First-principles data

| crystal | system | functional | remark | stable defect charge at E$_{F}$ − E$_{V}$ = 0, with E$_{V}$ that of a-Si$_{3}$N$_{4}$ [e] | stable defect charge for the Fermi level at the bottom of the conduction band of amorphous Si$_{3}$N$_{4}$ [e] |
|---|---|---|---|---|---|
| Si dangling bond (backed by three N) near the interface of SiO2 on Si3N4 | in the amorphous Si$_{3}$N$_{4}$, 6.8 Å away from interface 1 | HSE06 | one site in one model; shallow levels aren't counted; a lower state of another sort isn't counted | 1 | -1 |